- (001)-oriented Sc₂ZrN₃ surface (Immm), film 14.3 angstroms in thickness: SevenNet-l3i5 (machine-learned potential) surface energy per unit area 2.0 J/m^2
- Hf₂Zr₂MoC₅ (R3m), neutral Mo-on-Zr antisite defect (site 2 of 2), 30 atoms per supercell: LDA DOS within ~0.4 eV of E_F 0.292 states/eV per atom